compound	space group	case	functional	calculated electronic band gap [eV]	experiment
ordered Ba₀.₅Sr₀.₅CuZn	P-3m1, #164	-	HSE06 hybrid DFT	0.0	-
InCuSe₂	R-3m, #166	on the lattice of YCuSe2	rev-vdW-DF2	0.0	unstrained InCuSe2 (chalcopyrite, I-42d): band gap 1.02 eV
TiNiGe	Pnma	-1.5% biaxial strain in the (001) plane	AM05	0.0	-
Sb₂O₂Se	I4/mmm, #139	-	r2SCAN0	1.4	-